First-principles data

M08-HX gives triclinic ZnGa$_{2}$SeTe$_{3}$ (No. 1) (P1 atomic arrangement with 50% mixed pairs) a calculated VBM–CBM gap of 4.37 eV.

DFT (PBEsol) gives hexagonal Hf$_{4}$CdC$_{3}$ (No. 194) a density of states within about 0.4 eV of the Fermi energy of 0.304 states/eV per atom.

DFT (r2SCAN) gives Sr2SnBi2 (Immm) a formation energy from the elements of -0.76 eV per atom.

DFT (r2SCAN) gives monoclinic ordered Ge$_{6.5}$Si$_{0.5}$C (No. 8) (-3% [001] uniaxial strain) a lattice parameter along the a axis of 25.75 Å, a cell length b of 3.844 Å, a c-axis length of 6.396 Å, a ρ$_{calc}$ of 5.388 g/cm^3, an average nearest-neighbour interatomic distance of 2.223 Å and a distance from silicon to the closest atom in its first coordination shell of 2.313 Å.

DFT (LDA) gives tetragonal HfZnMn (No. 107) a density of states within about 0.4 eV of the Fermi energy of 0.979 states/eV per atom and a maximum spin magnetic moment on a single atom of 1.285 Bohr magnetons.

DFT (r2SCAN) predicts that MgCu2In2S5 (Cm) has an energy per atom referenced to the Cm atomic arrangement of 56.64 meV/atom.

hybrid DFT (HSE06) predicts that tetragonal RbCl$_{2}$ (No. 139) (under biaxial strain of +3% in the (110) plane, other dimensions fixed) has a calculated direct band gap of 4.330 eV, an energy relative to the unstrained structure of 4.043 meV/atom and an average in-plane stress (tensile positive) of 0.518 GPa.

HSE06+D3 predicts that tetragonal SbICl$_{6}$ (No. 113) has an average volume per atom of 34.7 Å^3/atom.